{"formula": "Pb₅S₂Se₂Te", "sg": "I4mm, tetragonal", "xc": "PET-MAD-S 1.6 (machine-learned potential)", "remark": "without LO-TO splitting", "highest phonon wavenumber at q = 0 (without LO–TO splitting) [cm^-1]": 212}
{"formula": "NbWS4", "case": "sheet", "xc": "DFT (PBE)", "electron work function [eV]": 5.91}